First-principles data

We ran HISS on rock-salt GaTe (Fm-3m) (sheared by +2.25% between the [001] and [110] axes) and found that its density of electronic states g(E) within roughly 0.2 eV on either side of the Fermi level is 0.372 states/eV per atom, its mean Fermi speed is 12.01 10⁵ m/s, its energy relative to the unstrained structure is -0.492 meV per atom and its shearing stress (τ) is -0.035 GPa. When MoN (P-62m) is calculated with HISS, the calculated E$_{gap}$ is 0.0 eV. Experimentally, MoN (hexagonal, ordered, P63mc) has a band gap of 0 eV (a metal, no gap). We ran DFT-PBEsol on CsMgInBr$_2$Cl$_4$ (C2) and found that its K$_0$ is 16 GPa. We ran DFT-PBEsol on Rb4HCl2Br (P2/m) and found that its lowest Γ-point phonon frequency excluding acoustic modes (imaginary reported as negative) is 35.91 cm-1, its mean electronic dielectric constant ε$_∞$ is 2.550 and its directionally averaged long-wavelength refractive index is 1.597. We ran DFT-PBEsol on HfZrZnIn (I4/mmm) (at 15 GPa) and found that its mean atomic volume is 17 Å³/atom. When NbTaW2Si2 (Fmm2) (on the lattice of HfTaW2Si2) is calculated with PET-OMat-S (machine-learned potential), the lowest Γ-point phonon frequency excluding acoustic modes (imaginary reported as negative) is 99.32 cm-1. When In$_4$Bi$_3$SbS$_4$ (P1) is calculated with r²SCAN+D3(BJ), the CBM effective mass is 0.16 mₑ. We ran DFT-PBEsol on Sc3In2AlN6 (Amm2) and found that its lowest Γ-point phonon frequency excluding acoustic modes (imaginary reported as negative) is -136.2 cm-1. When ScNiZn$_4$ (P-6m2) is calculated with DFT-r2SCAN, the electrical resistivity at 300 K is 35 uOhm cm. When ordered LaIn$_{0.5}$Ga$_{0.5}$ (Fm-3m) is calculated with DFT-r2SCAN, the mean atomic volume is 29 Å³/atom. When rhombohedral BaTiO3 (R3m) (-0.8% biaxial strain in the (11-20) plane) is calculated with DFT-r2SCAN, the calculated direct gap E$_g$,dir is 3.110 eV. In the lab, unstrained BaTiO3 (tetragonal, P4mm) shows a smallest direct gap of 3.05 eV (single crystal, 298 K, from k^2 extrapolation, optical absorption edge). We ran PET-OMat-S (machine-learned potential) on Zr$_3$Bi$_2$ (R-3m) (remark: without LO-TO splitting) and found that its maximum zone-center phonon frequency (no LO-TO splitting) is 204 cm-1. When triclinic ZnGa2SeSTe2 (P1, #1) (-3% biaxial strain parallel to (100)) is calculated with DFT-HSE06, the calculated E$_{gap}$ is 2.2 eV. When ordered PbSe$_{1.5}$S$_{0.5}$ (Pm) is calculated with DFT-HSE06, the mean atomic volume is 31 Å³/atom. We ran DFT-PBEsol on MnCo (Pmma) (remark: without LO-TO splitting) and found that its maximum zone-center phonon frequency (no LO-TO splitting) is 322 cm-1. When Ni3Al2Bi (P-6m2) is calculated with HISS, the lowest Γ-point phonon frequency excluding acoustic modes (imaginary reported as negative) is 104.4 cm-1.